Simulation summary

1. Mn2Ge (P63/mmc, No. 194), substitutional Ga impurity at the Mn site (Ga_Mn) (11-fold site), substitution level 1/24: r²SCAN+rVV10 (remark: doubtful: it includes the strain energy of another functional's geometry) substitution energy 1.14 eV
2. Pt2AgGa2 (P4/mbm, No. 127): DFT-HSE06 density of states within about 0.2 eV of the Fermi level 0.170 states/eV per atom
3. CoNi2Sn4 (C2/m, No. 12): DFT-PBEsol density of states within about 0.2 eV of the Fermi level 0.549 states/eV per atom, shear modulus (Hill average) 55.47 GPa, Young's modulus (Hill average) 144.0 GPa, Poisson's ratio (Hill average) 0.298, longitudinal speed of sound in a polycrystal 4.657 km/s, transverse speed of sound in a polycrystal 2.497 km/s
4. Sr3HfAl2O9 (P-3m1, No. 164), neutral vacancy on the Sr sublattice (V_Sr) (site 1 of 2), 45-atom simulation cell: WC density of states within about 0.4 eV of the Fermi level 0.676 states/eV per atom